## TaNbInC(112̄0) (P6̄m2), 4.7 Å film
HISS results
remark: doubtful: it includes the strain energy of another functional's geometry
surface energy: 2.41 J/m^2

## wolframite-type MgMoO4 (P2/c), (001) surface, 7.3 Å film
r²SCAN results
surface energy: 1.16 J/m^2

## Ga₅AlP₄Sb₂ (Pmm2), N_P defect (next to 4 Ga), 1 in 8
GGA-PBEsol results
calculated E_LUMO − E_HOMO: 0.000 eV

## Sr2Pd5AuGa2 (P4mm)
GGA-PBEsol results
remark: doubtful: the cell and its end members may not have kept one structure
energy of mixing ΔE_mix (reference states: SrAu₃Ga and SrPd₃Ga, both in space group P4/nmm): -19.30 meV atom⁻¹

## ordered Nb₀.₆Ta₀.₄N (Cm)
MACE-MPA-0 (machine-learned potential) results
V/N: 10.9 A^3/atom

## MgSc2Ni (P4/mmm)
AM05 results
N(E) within ~0.4 eV of EF: 0.857 states/eV per atom

## Mo₂W₂Cr₉ (R3m)
r2SCAN+rVV10 results
V/N: 12.8 A^3/atom

## BaMnFeP₂(100) (I4̄m2), 7.6 Å film
BEEF-vdW results
E_vac − EF: 3.59 eV

## trinickel aluminide (P6₃/mmc)
LDA results
formation enthalpy: -0.46 eV atom⁻¹
lab value: Ni3Al (Pm-3m): formation enthalpy -153 kJ/mol (298 K, Knudsen effusion mass spectrometry)

## Mg₂Sn₅(100) (P4/mbm), 10.4 Å film
WC results
remark: doubtful
N(E) within ~0.2 eV of EF: 0.455 states/eV per atom

## dipotassium trisulfide(100) (Cmc2₁), 10.8 Å film
HSE results
E_vac − E_VBM: 5.29 eV

## Sr6AgIn (C2/m)
r²SCAN results
lattice constant a: 8.207 Å
lattice parameter b: 8.207 Å
lattice parameter c: 11.15 Å